HSEsol predicts that the (100) surface plane of CoZr3Ge2 [Pnma] (5.3 Å film) has a density of electronic states g(E) within roughly 0.2 eV on either side of the Fermi level of 0.596 states/eV per atom.

DFT-HSE06 predicts that a thin film exposing the (110) face of PdPt8 (about 12 Å thick ({100} on the underlying cubic axes), with Ru for the outermost Pt) has a vacuum work function of 5.38 eV.

DFT-PBEsol gives the (101) surface plane of Fe2NdSi2 [I4/mmm] (3.7 Å film) (remark: doubtful) a spin polarization near EF of 44.39 %.

rVV10 gives In substituting for Hf in HfTiSe4 [P-3m1] (1 in 6) a density of electronic states g(E) within roughly 0.4 eV on either side of the Fermi level of 0.364 states/eV per atom.